DFT results

Zn2Ag3KCl8 (space group #215) by DFT (r2SCAN) → net spin moment 0.00 μB per atom
Ga3Ni2LiNa (space group #160) by DFT (r2SCAN) → density ρ 5.54 g/cm³, cohesive energy (E_coh) 3.17 eV/atom, total DOS at the Fermi energy 0.315 per eV per atom
Pt23Ti3Mg2 (space group #10) by DFT (r2SCAN) → net spin moment 0.00 μB per atom
Sn8Al11Cd8As27 (space group #119) by r2SCAN+rVV10 → V/N 25.7 Å^3/atom
SnPt2Cs (space group #194) by DFT (r2SCAN) → V/N 30.3 Å^3/atom
Si9P4S12 (space group P-43m), no spin by hybrid DFT (HSE06) → ΔHf -0.59 eV/atom
K2Sn2S5 (space group C2/c) by DFT (r2SCAN) → net spin moment 0.00 μB per atom
Nb3SmO9 (space group #33), (110) surface by DFT (r2SCAN) → surface energy γ 1.17 J/m^2
HfTi3N2 (space group Amm2) by r2SCAN+rVV10 → bulk elastic modulus 213 GPa
Y6Tb4Te15 (space group #12) by r2SCAN+D4 → ΔHf -1.65 eV/atom
LiSi2P3 (space group #36) by the Wannier-Mott model (on r2SCAN's masses and permittivity) (remark: by the Wannier-Mott model) → theoretical excitonic binding energy entering the optical bandgap 0.04 eV
Sr2LiSbTe (space group #194), (10-10) surface by r2SCAN+rVV10 → surface energy γ 0.60 J/m^2